Computed values

According to r2SCAN+rVV10, Al2Ag2SeS3 (C2) has a crystal density of 4.25 g/cm³, an E_hull (compound itself excluded from the hull) of 3 meV per atom and a cohesive energy of the solid of 4.07 eV/atom.
According to r2SCAN, against HSE06's band edges, selenium-site arsenic (AsSe) in La4O4TeSe (P4/mmm) has a dopant acceptor level above the VBM of 0.75 eV and a min(ET − EV, EC − ET) for the deepest defect level of 0.75 eV.
At the r²SCAN level, a neutral vacant carbon site (VC) in Nb2HfC2 (R-3m) shows a net magnetic moment of the vacancy supercell relative to the pristine supercell of 0.00 Bohr magnetons.
At the r²SCAN level, SnNi6W (P-3m1) shows a ΔEf of -0.04 eV/atom.
At the HSE level, MgBiSrSbO6 (R3) shows a theoretical direct band gap of 4.41 eV.
At the r²SCAN level, the NiFe3 (021) surface (Cmmm) shows a vacuum work function of 4.37 eV.
At the r²SCAN level, CsRbSc2Hf6N10 (Pm) shows a K0 of 166 GPa.
Experimentally, SnTe (rock-salt, Fm-3m) has a bulk modulus of 42 GPa. According to r2SCAN+rVV10, SnTe (P213) has a K0 of 22 GPa.
At the r²SCAN level, Mg16Sb8N23F (P1) shows a net spin moment of 0.00 Bohr magnetons per atom.
According to HSE06+D3, Ga3AsP2 (Cmc21) has a theoretical direct band gap of 2.00 eV, a theoretical band gap with SOC of 1.94 eV, a crystal density of 4.68 g/cm³ and an E_hull (compound itself excluded from the hull) of 15 meV per atom.
According to vdW-DF-cx, ScAl2Se4 (R-3m) has a ΔEf of -1.05 eV/atom.
At the the study of adsorption in HSE06 (starting from r2SCAN's structures) level, the (112) surface of Cu3Ge (I4/mmm) shows an E_ads(H) from HSE06 of -0.24 eV, an E_ads(S) from HSE06 of -0.46 eV and a difference in adsorption energies (H minus S) at the HSE06 level of 0.23 eV.